DFT results

Crystal, Space group, Case, Functional, Cell volume per atom [Å3/atom]
ReSSe, P63mc, at 4 GPa, PBE+D3(BJ), 16.7